Within PET-OMat-S (machine-learned potential), InHfSc<sub>2</sub> (space group P4/mmm) (remark: without LO-TO splitting) is found to have a maximum zone-center phonon frequency (no LO-TO splitting) of 196 cm^-1.
PdNi<sub>2</sub>Co (space group P4/mmm) was studied in TASK, where its mean density of states in a window of roughly ±0.2 eV centred on E<sub>F</sub> equals 0.897 states/eV per atom, its average v<sub>F</sub> equals 3.730 10⁵ m/s, its spin polarisation in the vicinity of the Fermi level equals -68.73 % and its largest atomic spin magnetic moment equals 2.036 μ_B.
MoNbSi<sub>2</sub>C<sub>4</sub> (space group P3m1) (P3m1 ordering, 30% unlike pairs) was studied in HSE06 (remark: doubtful: it includes the strain energy of another functional's geometry), where its formation enthalpy equals 0.18 eV atom⁻¹.
δ-Al<sub>3</sub>Pd<sub>2</sub> was studied in TPSS, where its mean density of states in a window of roughly ±0.2 eV centred on E<sub>F</sub> equals 0.237 states/eV per atom.